compound	symmetry	case	theory	result
ZrAuGe2	P4/mmm	neutral Zr vacancy, 32-atom cell, from the pure elements	PBEsol	formation energy 2.45 eV
Ti5C4O	Immm	(001) slab, 15.2 Å thick	HSEsol	theoretical band gap 0.00 eV